According to HSE, La on Hf's site next to W on Hf's site in monoclinic HfO2 (P21/c) (charge +2, spin 1/2, about C1 symmetry, nucleus: W with 7 O at 1.83 to 2.23 Å, part of the defect, 4.6 Å from the atom with the most spin) has a local spin population from Voronoi analysis of 0.000 electrons. At the PBEsol on HSE06 geometries level, a N–Si defect pair (N_C–Si_C) in 4H-SiC (4H polytype, charge 0, spin 1/2, on the hexagonal site of C and the quasi-cubic site of C, about Cs symmetry, nucleus: Si with 4 C at 1.88 Å, 4.92 Å from the atom with the most spin) (remark: this charge is never the stable one) shows a local spin population from Voronoi analysis of 0.006 electrons.